{"formula": "methylated a-SiO2 slab modeling SiOCH, bearing 2.8 Si-CH3 groups and 1.4 OH groups per nm²", "case": "reaction O-[C3H9Si]* + SiH(NMe2)3 → O-SiH(NMe2)2* + [C3H9Si]NMe2 (SiH(NMe2)3 = tris(dimethylamino)silane) at a full inhibitor layer of (dimethylamino)trimethylsilane (bound by SiMe3(NMe2) + H* → SiC3H9* + C2H7N; 0.7 per nm²), 1.45 nm² slab cell, gas phase at 10 Pa", "xc": "transition-state theory on HSE06-D3(BJ)//r²SCAN+rVV10", "remark": "not checked against measurements; from a constrained structure, not a true saddle; one patch of a glass that a learned potential made; the slab may have a lower form; with estimated vibrations", "Arrhenius activation energy of the reaction from the adsorbed state (250 °C) [eV]": 2.07, "log10 of the rate constant of the reaction from the adsorbed state in s⁻¹ (250 °C)": -8.9, "log10 of the reverse rate constant in s⁻¹ (250 °C)": -3.2, "log10 of the reaction probability per collision (250 °C)": -20.2}
{"formula": "surface-hydroxylated (-111)-oriented monoclinic HfO2 carrying 2.3 terminally bound and 2.3 bridged OH per nm²", "case": "reaction Mo(CO)6 → Mo(CO)5* + CO, 1.31 nm² slab cell, gas phase at 10 Pa", "xc": "transition-state theory on r²SCAN+rVV10", "remark": "not checked against measurements; with estimated vibrations", "Arrhenius activation energy of desorption of the gaseous product (250 °C) [eV]": 0.61, "log10 of the prefactor of desorption of the gaseous product in s⁻¹ (250 °C)": 15.8, "log10 of the rate constant of desorption of the gaseous product in s⁻¹ (250 °C)": 9.9}
{"formula": "bare Cu(111)", "case": "HfCl4 adsorbed on a full inhibitor layer of octylphosphonic acid (bound by OctPO3H2 → PC8H18O3* + ½ H2; 5.4 per nm²), less one molecule per cell,, 1.48 nm² cell, gas at 10 Pa", "xc": "transition-state theory on r²SCAN+rVV10", "remark": "not checked against measurements; the reference layer relaxed to a lower form; with estimated vibrations", "log10 of the equilibrium fractional coverage by the intact molecule, ignoring reactions (250 °C)": -10.1}
{"formula": "AlN(0001), with NH2 on three in four of the top Al atoms and NH3 on the rest, carrying the product of N-H* + Ru(cymene)(chd) → N-Ru(cymene)(chd·H)*", "case": "reaction Ru(cymene)(chd·H)* + H2 → RuH(cymene)* + chd·H2, 1.00 nm² cell", "xc": "rev-vdW-DF2//r²SCAN+rVV10", "remark": "not checked against measurements; a higher saddle may lie on the way; a lower path may exist; the polar slab has an unscreened field; the precursor's own reaction is doubtful", "transition-state energy (relative to the separated reactants) [eV]": 1.19, "largest barrier from a minimum on the path itself [eV]": 0.29}